First-principles data

compound  symmetry  case  theory  remark  result
Ge3Si7  R3m  -  GFN1-xTB (tight binding)  doubtful: the gap is so narrow that the bands may be inverted  CBM effective mass 0.31 m_e
D019 Co3Mo  P63/mmc  -  GGA-PBE  -  net magnetic moment μ 0.23 Bohr magnetons per atom
monoclinic ordered Zr0.25Ti0.75Si  Pm  -  LDA  doubtful: it includes the strain energy of another functional's geometry  E_form -0.89 eV atom⁻¹
trigonal ZrPbNSb  P3m1  constrained to the PbZrNAs lattice  GGA-PBE  -  DOS within ~0.2 eV of E_F 0.430 states/eV per atom; average band velocity magnitude at E_F 7.833 10⁵ m/s